Calculated properties

| Crystal | Space group | System | Theory | Remark | Result |
|---|---|---|---|---|---|
| Ca2NiCuSn4 | Amm2 | (010) surface, 4.4 Å film | BEEF-vdW | - | work function φ 3.68 eV |
| TiCoNi2Al2 (010) | Cmmm | d_slab = 18.6 Å | r2SCAN | - | mean distance to the closest neighbouring atom 2.474 angstrom; slab thickness between the outermost nuclei 16.58 angstrom; smallest interatomic separation 2.405 angstrom |
| TiNb5Mo6 (001) | Immm | d_slab = 20.3 Å | LDA | doubtful: it includes the strain energy of another functional's geometry | surface formation energy 3.00 J m-2 |
| ordered PbS0.8Se0.2 (001) | I4/m | d_slab = 11.9 Å | PET-MAD-S 1.6 (machine-learned potential) | - | surface formation energy 0.16 J m-2 |
| Ti2Pt3 | Cmcm | (010) surface, 9.5 Å film | MACE-MPA-0 (machine-learned potential) | - | surface formation energy 1.46 J m-2 |
| Pd5Te | Cmmm | - | r²SCAN+SOC | doubtful: it includes the strain energy of another functional's geometry | ΔH_f -0.16 eV per atom |
| Ga4BAs3Sb2 | R3m | - | MACE-MPA-0 (machine-learned potential) | - | elastic stiffness constant C44 27.16 GPa; VRH Poisson's ratio 0.288; Vickers hardness H_V from an empirical formula 4.679 GPa; polycrystalline longitudinal sound velocity 4.426 km s⁻¹; v_t (polycrystal) 2.417 km s⁻¹; θ_D from elastic constants 279.2 K |
| ordered BeSe0.5Te0.5 | I-42d | iodine-on-tellurium substitution, substitution level 1/16 | r2SCAN | - | lattice parameter a 5.420 angstrom; c lattice constant 10.79 angstrom; average distance from the dopant site to its 4 nearest neighbors 2.605 angstrom; relative change in mean atomic volume 0.098 % |